## MgNiO$_8$P$_2$Sr (space group P$\bar{1}$), (01$\bar{1}$) surface
r²SCAN+U results
surface energy: 0.6 J/m2

## BaO$_{12}$Sc$_2$Te$_4$ (space group P$\bar{1}$)
r²SCANh results
mean atomic volume: 17 Å³/atom

## O$_2$PtRb$_2$ (space group Immm), temperature: 300
Boltzmann equation in r²SCAN results
lattice thermal conductivity (κ$_{xx}$ + κ$_{yy}$ + κ$_{zz}$)/3 at 300 K in r2SCAN: 5.97 W/(m K)
lowest principal lattice thermal conductivity at 300 K from the phonon Boltzmann equation with r2SCAN force constants: 1.43 W/(m K)
max/min LTC anisotropy at 300 K (DFT-r2SCAN + BTE): 9.98
mean fractional phonon linewidth at T = 300 K from r²SCAN Boltzmann transport calculations: 2.50 %
proportion of κ$_L$ due to wave-like phonon tunnelling at 300 K (Boltzmann equation, r2SCAN): 3.50 %

## Au$_8$Cu$_2$Li (space group C2/m)
r²SCAN+rVV10 results
crystal density: 16.25 g/cc
energy above the convex hull of competing phases: 18 meV atom⁻¹
crystal binding energy relative to isolated atoms: 3.76 eV/atom
electronic density of states at the Fermi level N(E$_F$): 0.26 per eV per atom